Within AM05, ordered Sr₂.₅Ca₀.₅Zn₂Ga in P3m1 (remark: doubtful: it includes the strain energy of another functional's geometry) is found to have a ΔH_mix relative to Ca₃Zn₂Ga (P3̄m1) and Sr₃Zn₂Ga (P3̄m1) of 7.380 meV per atom.